gaseous Ti(SH)⁻ (triplet, anion of: (sulfanyl)titanium) was studied in PBE0-D3(BJ)//ωB97X-D3(BJ) (remark: the singlet is spin-contaminated, so the true gap is probably about twice this), where its E(singlet) − E(triplet) equals 0.45 eV.
the gas-phase dissociation Ga(O)H → GaO + H was studied in ωB97M-V//ωB97X-D3(BJ) (remark: not checked against measurements), where its energy required to break the bond at T = 0 K equals 2.93 eV.
Within r2SCAN, an O atom (bonded to 3 In and 1 Zn; 2.42 Å from the defect) at interstitial H (charge +1; as a hydroxyl; nearest metals Zn at 2.4 Å, Zn at 2.6 Å, In at 2.7 Å, In at 2.7 Å and In at 2.8 Å) in amorphous In-Ga-Zn-O (In:Ga:Zn = 2:2:1) (remark: such values missed their lab check; a learned potential made the glass) is found to have a nuclear quadrupole coupling constant C_Q of ¹⁷O of 2.50 MHz and an asymmetry η_Q of the quadrupole coupling tensor of 0.37.
Within harmonic transition-state theory on r²SCAN+rVV10//rev-vdW-DF2, the surface reaction TiCl4(ads) + SiH3(ads) → TiCl3(ads) + SiH3Cl(ads) on Si-terminated C54 TiSi2(111) (remark: the same calculation in rev-vdW-DF2 missed its lab check on barriers; a pose with a barely broken bond is lower; further bonds break past the saddle) is found to have a log10 of the reverse rate constant in s⁻¹ at 300 °C, per site at unit coverages of 9.7.
hydrolysis of the Si–N bond in the silicon nitride cluster model Si(NHSiH3)F2-NHSiH3 by water in aqueous solution (neat H₂O, associative path, 3 added explicit H₂O) was studied in PBE0-D3(BJ)/SMD//B3LYP-D4 (remark: this method missed its lab check), where its reactant-complex free energy at 25 °C, referenced to the free reactants equals 15.5 kJ mol⁻¹, its relative Gibbs energy of TS1 (Si-O formation, 25 °C, separated reactants taken as zero) equals 37.9 kJ mol⁻¹, its free energy of intermediate 1 (adduct) at 25 °C with respect to the separated reactants equals 22.0 kJ mol⁻¹, its ΔG(separated reactants → adduct Int2) at 25 °C equals 30.9 kJ mol⁻¹, its Gibbs energy of the third reaction intermediate (adduct) minus the summed Gibbs energies of the individual reactants at 25 °C equals 1.0 kJ mol⁻¹ and its ΔG‡ of TS4 (Si–N bond scission) measured from the separated reactants at 25 °C equals 11.2 kJ mol⁻¹.
the gas-phase dissociative ionization e⁻ + YCl2(OMe) → YCl2 + OCH3⁺ (rearranged) + 2 e⁻ was studied in PBE0-D3(BJ)//ωB97X-D3(BJ) (remark: not checked against measurements), where its thermochemical threshold at 0 K equals 12.21 eV.
Within r²SCAN+rVV10 with HSE06 band edges + a hydrogenic model with r²SCAN's band mass, a gadolinium-on-tin substitution in romarchite (tin(II) oxide) (remark: an unsure finite-size correction; this method missed its lab check; 4f levels left out) is found to have a transition level ε(+/0) measured from the VBM of 0.26 eV and a transition level ε(+/0) measured down from the CBM of 0.01 eV.
Within transition-state theory on r²SCAN+rVV10, bis(ethylcyclopentadienyl)ruthenium adsorbed on a full inhibitor layer of butylamine (bound by BuNH2 → C4H11N*; 1.7 per nm²) on a-Si3N4 with 4.3 NH2/nm² and 4.3 NH/nm² (supercell area 1.16 nm², p_gas = 10 Pa) (remark: not checked against measurements; one patch of a glass that a learned potential made; the reference layer relaxed to a lower form; the slab has a lower form; with estimated vibrations) is found to have a log10 θ_eq of the intact molecule at 250 °C, neglecting reactions of -4.5.
Within transition-state theory on r²SCAN+rVV10, the reaction SiHCl3(g) → SiHCl2* + Cl* (dissociative adsorption) at the two atoms of one dimer (bare Si and bare Si) on H-terminated Si0.5Ge0.5(001)-(2×1) apart from the reaction site, pseudomorphically strained to Si (−2.0%) (surface cell area 2.36 nm²) (remark: this method missed its lab check on barriers; one random arrangement of the alloy) is found to have a log10 r (r in s⁻¹ per free site), from the gas phase at 1 Torr and 400 °C of 1.7, a log10 r (r in s⁻¹ per free site), from the gas phase at 1 Torr and 600 °C of 1.6, a log10 r (r in s⁻¹ per free site), from the gas phase at 1 Torr and 800 °C of 1.6, a log10 r (r in s⁻¹ per free site), from the gas phase at 1 Torr and 1000 °C of 1.6, a log10 k (s⁻¹) for barrier crossing from the adsorbed state, 400 °C of 9.9 and a log10 k (s⁻¹) for barrier crossing from the adsorbed state, 600 °C of 10.3.
a free pair of neutral cobalt and hafnium atoms (lowest-energy electronic state found) was studied in scalar-relativistic r²SCAN, where its ΔE from the lowest to the next-lowest electronic configuration found at R = 0.8 Å equals 0.14 eV, its ΔE from the lowest to the next-lowest electronic configuration found at R = 0.9 Å equals 0.47 eV, its ΔE from the lowest to the next-lowest electronic configuration found at R = 1 Å equals 0.59 eV, its ΔE from the lowest to the next-lowest electronic configuration found at R = 1.1 Å equals 0.42 eV, its ΔE from the lowest to the next-lowest electronic configuration found at R = 1.2 Å equals 0.22 eV and its ΔE from the lowest to the next-lowest electronic configuration found at R = 1.4 Å equals 0.22 eV.
the gas-phase abstraction Ru(EtCp)2 + CH3 → Ru(cyclo[C(CH2CH2)CHCHCHCH])(EtCp) + CH4 was studied in r²SCAN-D4//ωB97X-D3(BJ) (remark: the same calculation in ωB97M-V missed its lab check on activation energies), where its ΔH‡ (298 K, doublet path, vs. separated reactants) equals 40.4 kJ mol⁻¹.
Within HSE06 on r²SCAN geometries, an In atom (neighbours O at 2.10, 2.12 and 2.17 Å; nearest metal Zn at 2.98 Å; 1.53 Å from the defect) with the most spin in its sphere at an O vacancy (charge +1; the missing O was bonded to 2 In and 1 Ga; nearest metals In at 1.5 Å, Ga at 2.6 Å, In at 2.7 Å, Zn at 3.2 Å and In at 4.7 Å) in amorphous In-Ga-Zn-O (In:Ga:Zn = 4:1:1) (remark: not checked against measurements; a learned potential made the glass; this method's Ga and In couplings were 30 to 70% too small in two measured radicals; the isotropic part lacks core polarization; this form is never the stable one in HSE06) is found to have a ¹¹⁵In Fermi contact hyperfine coupling of 6449 MHz, a ¹¹⁵In A-tensor principal value (smallest by absolute value) of 6338 MHz, a principal ¹¹⁵In hyperfine coupling constant of intermediate magnitude of 6340 MHz and a largest-magnitude eigenvalue of the In-115 hyperfine matrix of 6669 MHz.
Within r²SCAN+rVV10 on rev-vdW-DF2 geometries, an ordered monolayer of the sulfonic acid C6H6O3S (R-SO3H → RSO3* + H*, R = phenyl, H* on a surface anion) on bare Cu2O(111) (remark: not checked against measurements; a non-stoichiometric surface may be more stable; a small difference, which magnifies errors; at one density or more, not every molecule is bonded to the surface; at one density or more, protons moved, so the layer isn't quite the equation's product; at one density or more, includes a rearrangement of the surface) is found to have an incremental reaction energy per added molecule (3.23 → 4.84 nm⁻², negative if exothermic) of -0.9 eV.
SiBr3N(CH3)2 adsorbed on Si-terminated TiSi(210) (axes b < c < a) was studied in rev-vdW-DF2, where its shortest Br-Ti distance (adsorbate Br, surface Ti) equals 2.76 angstrom, its r_max(C–N), adsorbate-internal bonds equals 1.46 angstrom, its nitrogen–silicon bond length in the adsorbate equals 1.70 angstrom and its r_max(Si–Br), adsorbate-internal bonds equals 2.30 angstrom.
the process ReO(g) + e⁻ → Re⁺(g) + O(g) + 2e⁻ was studied in ωB97M-V//ωB97X-D3(BJ) (remark: not checked against measurements; a ground state's spin is unsure; lacks the spin-orbit correction), where its thermochemical threshold at 0 K equals 12.71 eV.
Within scalar-relativistic r²SCAN, a free pair of neutral ruthenium and iodine atoms (lowest electronic state found, interaction energy divided by the bare nuclear Coulomb repulsion) (remark: not checked against measurements) is found to have an interatomic screening function at 0.35 Å separation of 0.0921, an interatomic screening function at 0.4 Å separation of 0.0726, an interatomic screening function at 0.45 Å separation of 0.0590, an interatomic screening function at 0.5 Å separation of 0.0488, an interatomic screening function at 0.6 Å separation of 0.0335 and an interatomic screening function at 0.7 Å separation of 0.0225.